{"compound": "barium lanthanum oxide BaLa₂O₄", "space_group": "R3̄m", "system": "(011̄8) surface", "method": "r²SCAN+U", "surface energy γ [J/m2]": 0.75}
{"compound": "HfFeSn intermetallic", "space_group": "F4̄3m", "system": "(331) surface", "method": "r2SCAN", "surface energy γ [J/m2]": 1.68}
{"compound": "α-dirhodium trioxide", "method": "r²SCAN+rVV10", "K0 [GPa]": 259}
{"compound": "In2GaAlO6", "space_group": "Pna21", "method": "r2SCAN", "computed smallest direct band-gap energy Eg,dir [eV]": 2.62}
{"compound": "yttrium zirconium niobium oxide YZrNbO₆", "space_group": "P2/c", "method": "r2SCAN", "average volume per atom [Å³ per atom]": 11.9}
{"compound": "actinium magnesium hafnium telluride Ac₂MgHfTe₆", "space_group": "P2₁/c", "method": "a fit to the RPA's screening (on r²SCAN's bands)", "inverse screening length [Å⁻¹]": 1.21}
{"compound": "BiCuS2", "space_group": "P3m1", "method": "r2SCAN", "mass density [g/cm3]": 6.48, "formation energy with respect to competing phases [meV atom⁻¹]": 26, "E_coh [eV atom⁻¹]": 3.34, "measured": "BiCuS2 (emplectite, Pnma): density 6.38 g/cm³"}
{"compound": "lanthanum copper silicide LaCu₂Si₂", "space_group": "I4/mmm", "system": "(103) surface", "method": "r2SCAN", "surface energy γ [J/m2]": 1.24}
{"compound": "CsAlTe2", "space_group": "C2/c", "system": "Be on Al's site", "method": "derived from HSE06, and from the study of a defect (r²SCAN+rVV10, against HSE06's band edges, with one trapped carrier's self-interaction removed)", "depth of the dopant acceptor level from the nearest band edge [eV]": 0.93}
{"compound": "silver copper sulfide Ag₃CuS₃", "space_group": "P6₃/m", "system": "no spin", "method": "r2SCAN", "average volume per atom [Å³ per atom]": 25.8}
{"compound": "tantalum gold nitride Ta₆Au₃N₂", "space_group": "C2/m", "method": "r²SCAN, quasi-harmonic to first order", "mean linear thermal expansion coefficient at 300 K from r2SCAN [ppm/K]": 8.6, "average linear thermal expansion coefficient from 300 to 1000 K calculated with r2SCAN [ppm/K]": 9.2, "r2SCAN-calculated mean Grüneisen constant at 300 K": 2.30, "r2SCAN thermal pressure coefficient at 300 K [MPa/K]": 5.58}
{"compound": "Hg8Cd7PdO16", "space_group": "P21/c", "method": "HSE06", "computed band gap [eV]": 1.37}
{"compound": "Sr₃P₂H₄", "space_group": "C2/m", "method": "derived from HSE06, and from the study of doping limits (r²SCAN+rVV10, against HSE06's band edges)", "separation of the n-type and p-type Fermi-level pinning energies [eV]": 0.91}
{"compound": "Ta14Te7Se19", "space_group": "R3", "method": "r²SCAN+rVV10", "mass density [g/cm3]": 9.04, "formation energy with respect to competing phases [meV atom⁻¹]": 13, "E_coh [eV atom⁻¹]": 5.42, "D(EF) [per eV per atom]": 0.27}
{"compound": "CuTaO3", "space_group": "C2/m", "method": "r²SCAN+U+rVV10", "average volume per atom [Å³ per atom]": 13.7}
{"compound": "La5Al3Ge3O18", "space_group": "P-1", "system": "(01-1) surface", "method": "r2SCAN", "surface energy γ [J/m2]": 1.43}
{"compound": "rock-salt GaN", "space_group": "Fm-3m", "method": "r2SCAN", "K0 [GPa]": 244, "measured": "bulk modulus 208 GPa (rock salt, high-pressure phase, bulk sample, high-pressure X-ray diffraction)"}
{"compound": "tetragonal Mo2B", "space_group": "I4/mcm", "system": "(103) surface", "method": "r2SCAN", "surface energy γ [J/m2]": 3.23}
{"compound": "Sc8Hf2N9", "space_group": "P-1", "method": "r2SCAN", "shear elastic modulus [GPa]": 157, "Young's modulus [GPa]": 374}
{"compound": "BiW2O6", "space_group": "C2/c", "system": "neutral O vacancy", "method": "r2SCAN", "change in net spin moment caused by a single vacancy [μB]": 0.00}
{"compound": "EuICl", "space_group": "Pmmn", "system": "(012) surface", "method": "r²SCAN+rVV10", "remark": "perhaps lowered by a distortion", "surface energy γ [J/m2]": 0.01}
{"compound": "K2C6ON8", "space_group": "Fddd", "method": "r2SCAN", "net magnetic moment μ [μB per atom]": 0.00}
{"compound": "CoNi₂Pt₂ intermetallic", "space_group": "R3̄m", "method": "r2SCAN", "net magnetic moment μ [μB per atom]": 0.77}
{"compound": "FeNi₅Rh₂ intermetallic", "space_group": "I4/mmm", "method": "r2SCAN", "mass density [g/cm3]": 9.83, "formation energy with respect to competing phases [meV atom⁻¹]": 25, "E_coh [eV atom⁻¹]": 4.89, "D(EF) [per eV per atom]": 0.90}
{"compound": "MgZnSnIrSbO₈", "space_group": "P2₁", "method": "HSE06", "net magnetic moment μ [μB per atom]": 0.00}
{"compound": "Cr2HfO8", "space_group": "P-3m1", "method": "r²SCAN+rVV10", "enthalpy of formation [eV atom⁻¹]": -2.31}
{"compound": "zirconium thallium carbide Zr₅Tl₆C₄", "space_group": "P3̄m1", "system": "(0001) surface", "method": "r2SCAN", "surface energy γ [J/m2]": 0.20}
{"compound": "TaW2", "space_group": "P-3m1", "method": "r2SCAN", "average volume per atom [Å³ per atom]": 16.5}
{"compound": "Sr₆CaAl₄O₁₂Te", "space_group": "P4/mmm", "method": "r2SCAN", "shear elastic modulus [GPa]": 72, "Young's modulus [GPa]": 180}
{"compound": "Ir₂Ga intermetallic", "space_group": "P2/m", "system": "(110) surface", "method": "r2SCAN", "surface energy γ [J/m2]": 1.82}
{"compound": "Tm₂Te₂Se", "space_group": "R3̄m", "method": "r2SCAN", "mass density [g/cm3]": 7.00, "formation energy with respect to competing phases [meV atom⁻¹]": 105}
{"compound": "strontium tin telluride SrSnTe₂", "space_group": "Pm", "method": "HSE06", "computed smallest direct band-gap energy Eg,dir [eV]": 0.99, "computed Eg (with SOC) [eV]": 0.77}